{"formula": "TlGa25SbAs25", "sg": "R3, No. 146", "xc": "r2SCAN", "high-frequency dielectric constant ε∞ used in the polaron model": 12.24, "static dielectric constant ε0 in the Fröhlich polaron model": 14.4, "average energy of the polar LO modes [meV]": 32}
{"formula": "GaSnTaO6", "sg": "P42nm, No. 102", "xc": "r2SCAN", "high-frequency dielectric constant ε∞ used in the polaron model": 4.51, "static dielectric constant ε0 in the Fröhlich polaron model": 20.4, "average energy of the polar LO modes [meV]": 81}
{"formula": "In2TiO5", "sg": "Pnma, No. 62", "xc": "perturbation theory for the dielectric response (r2SCAN)", "high-frequency dielectric constant ε∞ used in the polaron model": 4.96}